According to DFT (PBEsol), a free-standing 2D crystal of NbSe$_{2}$Cl$_{2}$ (+2% in-plane uniaxial strain perpendicular to the shortest lattice vector) has a strain energy per atom of 2.170 meV atom⁻¹ and a uniaxial stress as force per unit width (positive for tension) of 0.996 N/m.
According to vdW-DF2, Mg$_{3}$Cd$_{2}$HgTe$_{6}$ in Cm (+3% [100] uniaxial strain) has a theoretical minimum vertical band gap of 0.774 eV.
At the DFT (PBEsol) level, ordered Sn$_{0.2}$Ge$_{0.8}$Se$_{0.4}$Te$_{0.6}$ in R3m shows a ΔH$_{f}$ of -0.17 eV/atom.
At the HSE06 hybrid DFT level, ordered ZrSi$_{0.5}$Ge$_{0.5}$O$_{4}$ in Pmma shows an atomic volume of 10.6 A^3/atom.